wurtzite ZnO (space group P63mc), Al on Zn's site next to a vacancy of Zn, charge -1, C1 symmetry, local vibrational mode: the 4th highest of 7 found about its light atoms, mostly of atoms other than the defect's Al by r²SCAN (remark: its lab check passed, but had no case like this; the defect has a further local mode, which wasn't calculated) → harmonic wavenumber 661 1/cm
surface-hydroxylated α-Al₂O₃(0001) with bridge-bonded OH at an areal density of 15.3 nm⁻², band of the bend of OH bonded to two Al (the higher in wavenumber of 2 such; 5 modes per cell) at the reacting site before the step O-H* + Ru(EtCp)2 → O-Ru(EtCp)* + EtCpH, 1.4 nm² cell by rev-vdW-DF2 (remark: such values missed their lab check in r2SCAN+rVV10) → intensity-weighted mean harmonic frequency 917 1/cm
hydroxylated (101) face of α-cristobalite SiO₂ with 4.9 OH nm⁻² present as single silanols, band of the Si-O stretch of O bonded to Mg and Si (the lower in wavenumber of 2 such; one mode per cell) at the reacting site before the step Mg-O-H* + Hf(NMe2)4 → Mg-O-Hf(NMe2)3* + HNMe2 (earlier: MgCp2 binds at O-H and loses Cp as CpH, then H2O replaces the grafted group's Cp with OH, releasing CpH), 1.6 nm² cell by GGA-PBEsol (remark: such values missed their lab check in r2SCAN+rVV10; other bonds also changed, which the equation doesn't show) → harmonic wavenumber 1028 1/cm
bare Ge(100), with buckled dimers (p(2×2)), band of the Ge-O stretch of O bonded to Ge and Mo (one mode per cell) at the reacting site after the step MoO2Cl* → MoO2* + Cl* (earlier: MoO2Cl2 dissociates at its bond to Cl), 1.3 nm² cell by r2SCAN+rVV10 (remark: the product may have lower forms) → harmonic wavenumber 509 1/cm
bare rhodium (111) substrate, band of the Rh-C stretch of C bonded to Ni, O and Rh (mixed with the skeletal bend at Ni bonded to three C and three Rh; one mode per cell) at the reacting site after the step Ni(CO)4 → Ni(CO)3* + CO*, 1.0 nm² cell by r2SCAN+rVV10 (remark: such values missed their lab check in r2SCAN+rVV10; the product may have lower forms) → harmonic wavenumber 451 1/cm
β-Si₃N₄(0001) (NH₂: 6.0 nm⁻², NH: 6.0 nm⁻²), band of the N-C stretch of CH2 bonded to C and N (mixed with the N-C stretch of CH3 bonded to N; the higher in wavenumber of 2 such; one mode per cell) at the reacting site before the step N-Hf(NH2)(NEtMe)2* + NH3 → N-Hf(NH2)2(NEtMe)* + HNEtMe (earlier: Hf(NEtMe)4 binds at N-H and loses NEtMe as HNEtMe, then NH3 replaces the grafted group's NEtMe with NH2, releasing HNEtMe), 1.5 nm² cell by rev-vdW-DF2 (remark: such values missed their lab check in r2SCAN+rVV10) → harmonic wavenumber 1141 1/cm
Ru(0001), with a quarter layer of O in hcp hollows (2×2), band of the symmetric Ru-O stretch of O bonded to In and three Ru (mixed with the O-In stretch of In bonded to two C and O; one mode per cell) at the reacting site after the step InMe3 → InMe2* + Me*, 1.0 nm² cell by rev-vdW-DF2 (remark: such values missed their lab check in r2SCAN+rVV10; the product may have lower forms) → harmonic wavenumber 540 1/cm
monoclinic hafnium oxide (space group P2₁/c, monoclinic), titanium-on-hafnium substitution paired with a silicon-on-hafnium substitution (Ti_Hf–Si_Hf), charge -1, C1 symmetry, local vibrational mode: the highest of 3, mainly a stretch of O-Si by PBEsol at r2SCAN's lattice (remark: its lab check passed, but had no case like this) → harmonic wavenumber 865 1/cm
otherwise H-covered Si(110), band of the bend of SiH bonded to three Si (4 modes per cell) at the reacting site after the step SiHCl3(g) → SiHCl2* + Cl* (at two bonded surface atoms (bare Ge and bare Ge)), 1.3 nm² cell by rev-vdW-DF2 (remark: the product may have lower forms) → intensity-weighted mean harmonic frequency 601 1/cm
C-type yttrium oxide, interstitial hydrogen paired with a nitrogen-on-oxygen substitution (Hᵢ–N_O), charge 0, C1 symmetry, local vibrational mode: the 2nd highest of 3, a bend or wag of H across its bond to N by HSE06 at r2SCAN's lattice → harmonic wavenumber 902 1/cm
amorphous InGaZnO4 with 6.9 OH per nm², band of the bend of OH bonded to Ga and In (the higher in wavenumber of 2 such; one mode per cell) at the reacting site before the step O-H* + O-SiMe2(NMe2)* → (O)2SiMe2* + HNMe2 (earlier: SiMe2(NMe2)2 binds at O-H and loses NMe2 as HNMe2), 1.2 nm² cell by r2SCAN+rVV10 (remark: such values missed their lab check in r2SCAN+rVV10; one small patch, and a learned potential made the glass) → harmonic wavenumber 1317 1/cm, harmonic band position after H → D exchange 957 1/cm
cubic scandium oxide, nitrogen-on-oxygen substitution paired with a nitrogen-on-oxygen substitution (N_O–N_O), charge +2, C2 symmetry, local vibrational mode: the only one, mainly a stretch of N-N by PBEsol at r2SCAN's lattice (remark: its lab check passed, but had no case like this) → harmonic wavenumber 1455 1/cm
bare GaN(10-10) surface, gain peak (mostly the rock of CH3 bonded to N; the highest in wavenumber of 4 such) in the infrared difference spectrum (after less before, reacting groups only, field normal to the surface, 20 cm-1 line width) of the step Hf(NMe2)4 → Hf(NMe2)3* + NMe2*, 1.0 nm² cell by r2SCAN+rVV10 (remark: the product may have lower forms) → harmonic wavenumber 1272 1/cm
gallium arsenide, nitrogen-on-arsenic substitution paired with a gallium-on-arsenic antisite (N_As–Ga_As), charge -1, Cs symmetry, local vibrational mode: the 3rd highest of 3 by RPBE at r2SCAN's lattice (remark: the cell may be too small) → harmonic vibrational frequency (64-site supercell, single k-point) 425 1/cm
2H-tungsten diselenide (space group P6₃/mmc, hexagonal), interstitial hydrogen paired with an oxygen-on-selenium substitution (Hᵢ–O_Se), 2H polytype, at the measured lattice, charge +1, C3v symmetry, local vibrational mode: the 3rd highest of 4 by RPBE → harmonic wavenumber 457 1/cm
aluminum nitride, nitrogen self-interstitial paired with a scandium-on-aluminum substitution (Nᵢ–Sc_Al), charge -3, Cs symmetry, local vibrational mode: the 2nd highest of 3, mostly of atoms other than the defect's N by r²SCAN → harmonic wavenumber 1065 1/cm, harmonic vibrational frequency (72-site supercell, single k-point) 1050 1/cm, localised-mode wavenumber in the harmonic approximation for ¹⁵N rather than ¹⁴N on the defect's N site 1062 1/cm, harmonic wavenumber ν̃ with one nitrogen-14 atom 2.32 Å from the defect's nitrogen replaced by nitrogen-15 1036 1/cm
4H-silicon carbide (space group P6₃mc, hexagonal), titanium-on-silicon substitution paired with an oxygen-on-carbon substitution (Ti_Si–O_C), 4H polytype, charge -1, Cs symmetry, local vibrational mode: the only one, in a phonon gap by r²SCAN (remark: its lab check passed, but had no case like this) → harmonic wavenumber 645 1/cm
bare Mo(110), band of the in-plane vibration of H bonded to three Mo (mixed with the up-and-down vibration of H bonded to three Mo; 2 modes per cell) at the reacting site before the step SiH3* → SiH2* + H* (earlier: SiH4 dissociates at its bond to H), 1.1 nm² cell by r2SCAN+rVV10 (remark: such values missed their lab check in r2SCAN+rVV10) → intensity-weighted mean harmonic frequency 767 1/cm, harmonic band position after H → D exchange 543 1/cm
bare aluminum (111) substrate, band of the antisymmetric C-H stretch of CH3 bonded to N (mixed with the symmetric C-H stretch of CH3 bonded to N; the lower in wavenumber of 2 such; 6 modes per cell) at the reacting site after the step Hf(NMe2)4 → Hf(NMe2)3* + NMe2*, 1.1 nm² cell by r2SCAN+rVV10 (remark: such values missed their lab check in r2SCAN+rVV10; the product may have lower forms) → intensity-weighted mean harmonic frequency 2971 1/cm, 0→1 transition wavenumber (Morse oscillator estimate) 2835 1/cm, harmonic band position after H → D exchange 2200 1/cm
indium phosphide, silicon-on-phosphorus substitution (Si_P), charge -1, Td symmetry, local vibrational mode: the only one, 3-fold degenerate by PBEsol at r2SCAN's lattice → harmonic vibrational frequency (64-site supercell, single k-point) 355 1/cm
wurtzite beryllium oxide, interstitial hydrogen paired with interstitial hydrogen (Hᵢ–Hᵢ), charge 0, C3v symmetry, local vibrational mode: the 3rd highest of 3, mainly a rattling of the whole H2 molecule by RPBE at r2SCAN's lattice → harmonic wavenumber 1179 1/cm
hydroxylated monoclinic ZrO₂(001) (bridging OH density 7.5 nm⁻²), band of the bend of OH bonded to two Zr (the 2nd highest in wavenumber of 4 such; 4 modes per cell), 1.1 nm² cell by rev-vdW-DF2 (remark: such values missed their lab check in r2SCAN+rVV10) → intensity-weighted mean harmonic frequency 672 1/cm
bare tungsten (110) substrate, band of the Mo-F stretch of F bonded to Mo (one mode per cell) at the reacting site after the step MoF6 → MoF5* + F*, 1.1 nm² cell by rev-vdW-DF2 (remark: such values missed their lab check in r2SCAN+rVV10; the product may have lower forms) → harmonic wavenumber 601 1/cm
bare iridium (111) substrate, band of the antisymmetric C-H stretch of CH3 bonded to N (the highest in wavenumber of 3 such; 2 modes per cell) at the reacting site after the step Ti(NMe2)4 → Ti(NMe2)3* + NMe2*, 1.0 nm² cell by rev-vdW-DF2 (remark: such values missed their lab check in r2SCAN+rVV10; the product may have lower forms) → intensity-weighted mean harmonic frequency 3048 1/cm